r²SCAN+rVV10 gives In5LiSe4S4 (P-42m) a density of 4.64 g/cc, a decomposition energy ΔEd (compound minus competing phases) of 39 meV per atom and a cohesive energy Ec of 3.51 eV/atom.
r²SCAN gives VSbO5 (Pnna) a density of 3.41 g/cc, a decomposition energy ΔEd (compound minus competing phases) of 24 meV per atom and a cohesive energy Ec of 5.02 eV/atom.
r²SCAN gives RuSi2 (Cmce) a density of 6.25 g/cc, a decomposition energy ΔEd (compound minus competing phases) of -47 meV per atom and a cohesive energy Ec of 5.78 eV/atom.
r²SCAN+rVV10 gives MoSr23Si7PO8 (Pm) a density of 4.13 g/cc, a decomposition energy ΔEd (compound minus competing phases) of 107 meV per atom and a cohesive energy Ec of 4.23 eV/atom.